Computed values

W monomer on Al(111) with a quarter of the first-layer atoms replaced by Mg; r²SCAN+rVV10 (remark: not checked against measurements; the adatom is metastable, as it's lower once it enters or rearranges the surface; a lower route may have been missed; functionals disagree on its spin; the added element's arrangement is assumed); exchange-mechanism migration barrier of the adatom at the surface: 0.269 eV
a single Ag adatom on two layers of pseudomorphic Ag on Mo(110); DFT-PBEsol (remark: not checked against measurements; the added element's arrangement is assumed); exchange-mechanism migration barrier of the adatom at the surface: 0.900 eV